Crystal  Symmetry  Theory  Remark  Result
Ru3Rh3Al2  Pmmm  HSE06  -  formation energy -0.3 eV per atom
Sr$_{2}$NF  Fd-3m, cubic  r²SCAN  doubtful  hole mass (harmonic mean over directions) 5.213 m_e